DFT results

At the PBEsol in Quantum ESPRESSO on r2SCAN+rVV10 geometries level, a free-standing (101) slab of polar orthorhombic (Pca21) Hf₀.₅Zr₀.₅O₂ with 8 cation layers (P ∥ c, alternating Hf/Zr planes, ε_biaxial = -3%, clean) (remark: not checked against measurements; includes the effect of the field from its faces' net charge; it may have no barrier to the lower form; only metastable) shows a (E_slab − N·E_bulk)/(2A), with E_bulk at the same strain as the slab of 1.893 J/m^2.
According to harmonic transition-state theory on rev-vdW-DF2, the reaction Al(C2H5)3Cl* + NiCl* → Al(C2H5)2Cl* + Ni(C2H5)Cl* on Al-terminated Ni2Al3(10-11) (remark: this method missed its lab check on barriers) has a log10 of the site-normalized forward rate constant in s⁻¹ at unit coverages, 200 °C of 0.8, a log10 of the site-normalized forward rate constant in s⁻¹ at unit coverages, 300 °C of 2.8, a log10 of the site-normalized forward rate constant in s⁻¹ at unit coverages, 400 °C of 4.2 and a log10(k_rev/s⁻¹) at 300 °C, per site at unit coverages of -1.2.
According to r2SCAN on HSE06 geometries, the vacancy-Ti pair (VMg–TiMg) in periclase (MgO) (charge -1, spin 1/2, about Cs symmetry, nucleus: O with 5 Mg at 2.11 to 2.16 Å and 1 Ti at 2.14 Å, 2.14 Å from the atom with the most spin) has a ¹⁷O quadrupole coupling constant of -0.64 MHz and a local spin population from Voronoi analysis of 0.004 electrons.
At the harmonic transition-state theory on rev-vdW-DF2 level, the reaction Ru(EtCp)(dmpd)* → Ru(dmpd)* + (EtCp)* on Ru(10-15) precovered with 1.2 (EtCp) per nm² (1.69 nm² cell, dmpd: 2,4-dimethylpentadienyl) (remark: this method missed its lab check on clean surfaces' barriers; the barrier may be far too high, as the path may not begin at the reactant's lowest pose; the saddle is mainly another motion than the bond's breaking; may be too fast, as any rise to the separated fragments isn't counted) shows a base-10 logarithm of the forward reaction rate constant in s⁻¹ at 200 °C of 2.1, a base-10 logarithm of the forward reaction rate constant in s⁻¹ at 300 °C of 3.7, a base-10 logarithm of the forward reaction rate constant in s⁻¹ at 400 °C of 4.8 and a log10 of the reactive sticking coefficient at 300 °C, neglecting site blocking by the layer of 0.0.
At the r2SCAN+rVV10 level, a Ta atom (in C10H29N5Ta; bonded to 5 N, and to N of the surface) of reacted Ta(NMe2)5 (split into C8H23N4Ta (on N and Si), H (on N) and C2H6N (on Si)) on pristine (0001) facet of β-phase Si₃N₄ (adsorbed at an areal density of 0.67/nm²) (remark: the surface is metastable, as it has a lower form; other products may be lower) shows a shortest Ta–N bond length of 1.99 Å, a max. Ta-N bond distance of 2.58 Å, a tantalum–nitrogen bond distance to the surface of 2.55 Å and a vertical distance above the highest heavy atom of the adsorbate-free surface of 2.0 Å.
At the HSE06 on r2SCAN geometries level, an O atom (bonded to 2 In and 2 Ga; 3.91 Å from the defect) at an O vacancy (charge +2; the missing O was bonded to 4 In; nearest metals In at 2.3 Å, In at 2.3 Å, In at 2.5 Å, In at 2.7 Å and Ga at 3.8 Å) in a-InGaO (In:Ga = 2:1) (remark: such values missed their lab check; a learned potential made the glass) shows a C_Q (e²qQ/h) of ¹⁷O of -3.50 MHz.
At the HSE06 level, Ca on Al's site in alpha-Al2O3 (R-3c) (charge +2, spin 3/2, about C3 symmetry, nucleus: O with 3 Al at 1.87 to 1.95 Å, 1 O at 2.14 Å and 1 Ca at 2.16 Å, 2.14 Å from the atom with the most spin, mean of 3 alike) (remark: the ground state is unsure) shows a p-orbital spin population in the atom's PAW sphere of 0.382 electrons.
According to r2SCAN-D4/SMD//B3LYP-D4, Al–As bond cleavage in AlCl₂(H₂O)-AsH₂ (a cluster model of AlAs) by HCl in aqueous solution (1 M pre-complexed etchant, +3 explicit H2O, new metal-ligand bond forms first) (remark: this method missed its lab check; the vibrations don't confirm a saddle; includes the metal's uptake of water; the metal may hold too few waters) has a Gibbs free energy of TS3 (Al-As bond cleavage) relative to the separated reactants at 25 °C of -47.1 kJ/mol.
At the HISS + one-dimensional multiphonon theory with HSE06 coupling level, Sb on Y's site in cubic Y2O3 (Ia-3) (on the Y site with 6 O neighbours at a mean 2.28 Å, net spin 1 μB at charge -1 and 0 μB at charge -2) (remark: one charge is never the lowest (negative U); such values missed their lab check badly, and real capture can be far faster) shows a σn(T = 300 K) for direct multiphonon capture of an electron at a defect of charge -1 of 1.2e-17 cm².
According to r2SCAN+rVV10, the etch step COF2(g) → COF (on 1 As) + F (on 1 Ga) (COF2 breaking its C-F bond) on pristine GaAs(110) (computational cell spanning 1.35 nm² in the surface plane) (remark: the saddle covers only a later part of the step) has a ZPE correction to Ea (adsorbed state → TS) of -0.06 eV and a transition-state ZPVE relative to that of the separated reactants of -0.04 eV.
According to HSE06, the F-Al pair (FO–AlTi) in rutile (TiO₂) (charge +1, spin 1/2, about C1 symmetry, nucleus: O with 3 Ti at 1.90 to 2.01 Å, 2.79 Å from the atom with the most spin, mean of 2 alike) has a ¹⁷O principal hyperfine coupling constant (smallest in magnitude) of -0.83 MHz, an intermediate-magnitude principal value of the ¹⁷O hyperfine tensor of -1.08 MHz, a ¹⁷O A-tensor eigenvalue of largest magnitude of -12.2 MHz and a core contribution to the ¹⁷O Fermi contact term of 3.01 MHz.
According to DD-PBE0 on HSE06 geometries, Sb on Hf's site in HfSiO4 (I41/amd) (charge -2, spin 1/2, about D2d symmetry, nucleus: Si with 4 O at 1.61 to 1.63 Å, 3.66 Å from the atom with the most spin, mean of 4 alike) (remark: this charge is never the stable one) has a local spin population from Voronoi analysis of 0.000 electrons.
According to r2SCAN, a Ga atom (bonded to 4 O; 3.34 Å from the defect) at an O vacancy holding two H (charge 0; as two H on metals; the missing O was bonded to 3 Ga; nearest metals Ga at 1.6 Å, Ga at 2.0 Å, Ga at 2.1 Å, Ga at 3.0 Å and Ga at 3.6 Å) in amorphous-phase Ga₂O₃ (remark: such values missed their lab check; a learned potential made the glass) has a ⁷¹Ga QCC (C_Q) of -19.8 MHz and an EFG tensor asymmetry of 0.71.
According to HSE06, Y,V-codoped polar orthorhombic ZrO₂ (Pca2₁) with 6.25% Y and 6.25% V on the cation sites (zero stress, one Zr₂₈Y₂V₂O₆₄ special quasirandom structure (SQS)) (remark: not checked against measurements; the polar phase is strongly distorted; uncertain, as one strain is very soft) has a bulk modulus (Voigt–Reuss–Hill average) of 174 GPa and a GH of 60 GPa.
At the HSE06 ΔSCF level, an O atom (bonded to 1 Si at 1.63 Å and 1 Hf at 2.08 Å with an angle of 131°; 2.0 Å from the defect's centre; 0.9 Å into the amorphous HfO2 from the interface) at a Si vacancy (charge 0; 0.4 Å into the Si from the interface) in a stack of HfO2 on Si(001) (remark: atoms' shifts narrowly missed their lab check; one small model of the interface) shows an O 1s core-level shift (CLS) referenced to the same atom in the defect-free cell of -1.58 eV.
At the r2SCAN on r2SCAN+rVV10 geometries level, a C atom (in C5HF6O2; bonded to O and 2 C; one of 2 alike) of reacted hexafluoroacetylacetone (enol) (split into C5HF6O2 (on Hf) and H (on O)) on aminated m-HfO₂(001) with 3.8 bridging NH₂/nm² and 3.8 bridging OH/nm² (adsorbed at an areal density of 0.95/nm²) (remark: the surface is metastable, as it has a lower form; other products may be lower; less sure, as electrons probably drifted into a level that the hole pulls down) shows a Q_Bader of C (final state, incl. core-hole charge) of -0.20 e and an adsorbate Bader electron gain in the core-hole state (overstates charge transfer) of 0.20.